Computed values

ThMnZnSi (Cmcm, No. 63) was studied in r2SCAN meta-GGA, where its mass per unit volume equals 8.20 g/cm3, its cohesion energy equals 4.36 eV per atom and its density of states at the Fermi energy equals 0.522 per eV per atom.
KNa$_{2}$CdBiO (Cmcm, No. 63) was studied in r2SCAN+rVV10, where its mass per unit volume equals 4.73 g/cm3, its cohesion energy equals 2.45 eV per atom and its density of states at the Fermi energy equals 0.043 per eV per atom.
Within r2SCAN+rVV10, Nb2MnH2 (P-3, #147) (spin-restricted) is found to have a mass per unit volume of 7.99 g/cm3, a cohesion energy of 4.28 eV per atom and a density of states at the Fermi energy of 0.735 per eV per atom.
Within r2SCAN+U, CaFeScO4 (Pnma) is found to have a mass per unit volume of 4.32 g/cm3 and an energy relative to competing phases of 19 meV atom⁻¹.
Within r2SCAN+U, HfTi$_{3}$O$_{5}$ (C2/m, No. 12) is found to have a mass per unit volume of 6.35 g/cm3, an energy relative to competing phases of 112 meV atom⁻¹ and a density of states at the Fermi energy of 0.15 per eV per atom.
Within r2SCAN+rVV10, MoSe4 (P4/mmm) is found to have a mass per unit volume of 6.32 g/cm3, an energy relative to competing phases of 312 meV atom⁻¹, a cohesion energy of 3.50 eV per atom and a density of states at the Fermi energy of 0.43 per eV per atom.
Within r2SCAN+rVV10, Y$_{3}$GeTaCl$_{5}$ (P2$_{1}$/m, No. 11) is found to have a mass per unit volume of 4.66 g/cm3, an energy relative to competing phases of 75 meV atom⁻¹, a cohesion energy of 5.19 eV per atom and a density of states at the Fermi energy of 0.17 per eV per atom.
Within r2SCAN meta-GGA, SrLa$_{3}$SbSe$_{4}$ (P2$_{1}$/m, No. 11) is found to have a mass per unit volume of 5.66 g/cm3, an energy relative to competing phases of 48 meV atom⁻¹ and a density of states at the Fermi energy of 0.05 per eV per atom.